* Mg-V-Ru compound MgV₂Ru₃ (P3̄m1, no. 164), (101̄3)-oriented surface: r²SCAN surface energy per unit area 2.61 J m-2
* TaSi₁₅C₁₆ (Cm, no. 8), (101)-oriented surface: r²SCAN surface energy per unit area 2.30 J m-2
* K2SnSe3 (P21/c), (010) surface: r²SCAN surface energy per unit area 0.17 J m-2
* FeCo6 (C2/m), (010) surface: r²SCAN surface energy per unit area 2.50 J m-2
* indium tungsten oxide In₂WO₆ (P2₁2₁2₁, no. 19), (001)-oriented surface: r²SCAN surface energy per unit area 1.30 J m-2
* barium calcium titanium oxide BaCa₂₃Ti₄O₃₂ (Cmmm, no. 65), (001)-oriented surface: r²SCAN surface energy per unit area 0.57 J m-2
* tantalum iron silicide TaFeSi (Pnma, no. 62), (101)-oriented surface: r²SCAN surface energy per unit area 2.88 J m-2
* calcium platinum germanide CaPt₂Ge₂ (P4/nmm, no. 129), (101)-oriented surface: r²SCAN surface energy per unit area 0.94 J m-2
* TlGe₃SbTe₅ (R3m, no. 160), (0001)-oriented surface: r²SCAN+rVV10 (remark: may be polar) surface energy per unit area 0.39 J m-2
* silver bismuth telluride Ag₃BiTe₄ (R3m, no. 160), (011̄5)-oriented surface: r²SCAN+rVV10 (remark: perhaps lowered by a distortion) surface energy per unit area 0.30 J m-2
* orthorhombic ZnAs, (001)-oriented surface: r²SCAN surface energy per unit area 0.54 J m-2
* Zr-Ru-Pd compound Zr₄RuPd (I422, no. 97), (110)-oriented surface: r²SCAN surface energy per unit area 1.79 J m-2
* Y₂Co₂Si₂C (C2/m, no. 12), (203̄)-oriented surface: r²SCAN surface energy per unit area 1.83 J m-2
* Co5Ni7 (Cmmm), (010) surface: r²SCAN surface energy per unit area 2.61 J m-2
* Ti2AlGe3 (Amm2), (001) surface: r²SCAN surface energy per unit area 1.16 J m-2
* neodymium cobalt silicide NdCoSi₂ (Cmcm, no. 63), (110)-oriented surface, non-spin-polarized: r²SCAN surface energy per unit area 1.54 J m-2
* Ag₃Sb₄Te₈ (C2/m, no. 12), (001)-oriented surface: r²SCAN+rVV10 surface energy per unit area 0.40 J m-2
* rubidium lanthanum selenide RbLaSe₄ (P4/nbm, no. 125), (001)-oriented surface: r²SCAN+rVV10 surface energy per unit area 0.42 J m-2
* ZnV2O4 (Fd-3m), (210) surface: r²SCAN surface energy per unit area 1.69 J m-2
* titanium tin hydride TiSn₁₅H₆₄ (P1, no. 1), (011)-oriented surface: r²SCAN+rVV10 surface energy per unit area 0.08 J m-2
* cadmium zinc telluride CdZn₂Te₃ (Cc, no. 9), (010)-oriented surface: r²SCAN+rVV10 surface energy per unit area 0.41 J m-2
* MnCo5Al2 (P4/mmm), (001) surface: r²SCAN surface energy per unit area 2.49 J m-2
* sodium strontium tantalum oxide NaSr₂Ta₃O₉ (P3̄m1, no. 164), (112̄2)-oriented surface: r²SCAN surface energy per unit area 1.32 J m-2
* heterogenite (CoO₂H) (R3̄m, no. 166), (0001)-oriented surface, non-spin-polarized: r²SCAN surface energy per unit area 0.68 J m-2
* K-Mg-Pt compound KMg₅Pt₂ (Immm, no. 71), (010)-oriented surface: r²SCAN+rVV10 surface energy per unit area 0.79 J m-2
* Cd₂Ge₂As₃P (C2, no. 5), (210)-oriented surface: r²SCAN+rVV10 surface energy per unit area 0.77 J m-2
* Sr2PbV2O8 (R3m), (01-15) surface: r²SCAN+U surface energy per unit area 0.58 J m-2
* Y2Ge2O7 (P43212), (101) surface: r²SCAN (remark: perhaps lowered by a distortion) surface energy per unit area 1.22 J m-2
* Ti-Ir compound Ti₅Ir (Cmmm, no. 65), (151)-oriented surface: r²SCAN surface energy per unit area 2.16 J m-2
* magnesium cadmium telluride MgCdTe₂ (P4̄m2, no. 115), (112)-oriented surface: r²SCAN+rVV10 surface energy per unit area 0.42 J m-2
* lithium copper antimonide Li₂CuSb (F4̄3m, no. 216), (111)-oriented surface: r²SCAN+rVV10 surface energy per unit area 0.71 J m-2
* Ta-W compound Ta₂W₃ (I4/mmm, no. 139), (105)-oriented surface: r²SCAN surface energy per unit area 3.21 J m-2